Simulation summary

SevenNet-l3i5+D3(BJ) (machine-learned potential) run on KLaTi2O6 (C2/m) finished: Voigt–Reuss–Hill shear modulus = 35.85 GPa, Hill Young's modulus E_H = 95.48 GPa, ν_H = 0.332, longitudinal wave speed c_L in a polycrystal = 6.268 km/s, transverse acoustic velocity v_T in polycrystalline form = 3.147 km/s, θ_D from elastic constants = 409.0 K
r2SCAN run on BTe3O3F15 (P63/m), biaxially strained by -3% in the (0001) plane finished: calculated energy band gap = 5.3 eV
PET-MAD-S 1.6 (machine-learned potential) run on La4Ir3Zn (Pmm2), ε_[100] = +3%, uniaxial finished: E_strain = 3.407 meV atom⁻¹, uniaxial stress σ (positive in tension) = 1.345 GPa
TPSSh run on WSn2S4Se2 (P-6m2) (remark: doubtful: the step to a band edge, which was taken from another method's bands, may not hold here) finished: calculated smallest direct gap = 1.234 eV